First-principles data

Task: estimate the DFT (PBEsol) result for adsorbed atomic H on the (111) surface of cubic Co (cobalt) [Fm-3m] ((1×1) (332) vicinal, B step (close-packed, triangular microfacet), w = 11.3 Å, step-site H with 2 + 1 + 1 Co neighbours (foot + terrace + edge), H spacing along the step 7.3 Å).
Answer: z − z(unrelaxed step edge) -0.91 Å, lateral offset from the unrelaxed step edge toward the lower terrace 1.50 Å and nearest H–Co separation 1.77 Å